Simulation summary

We ran r2SCAN meta-GGA on the 18 Ga atoms in a-InGaZnO (In:Ga:Zn = 2:1:1) (pristine, quenched model 8) (remark: not checked against measurements; a learned potential made the glass) and found that its initial-state contribution to the gallium 1s binding-energy shift, averaged over the 11 atoms bonded to 4 O and referenced to the average of all gallium atoms is -0.02 eV and its initial-state contribution to the gallium 1s binding-energy shift, averaged over the 7 atoms bonded to 5 O and referenced to the average of all gallium atoms is 0.03 eV.
When the 24 Ga atoms in amorphous In-Ga oxide (In:Ga = 2:1) (defect-free, quenched sample 6) is calculated with r2SCAN meta-GGA (remark: not checked against measurements; a learned potential made the glass), the initial-state contribution to the gallium 1s binding-energy shift, averaged over the 11 atoms bonded to 4 O and referenced to the average of all gallium atoms is -0.06 eV and the initial-state contribution to the gallium 1s binding-energy shift, averaged over the 12 atoms bonded to 5 O and referenced to the average of all gallium atoms is 0.07 eV.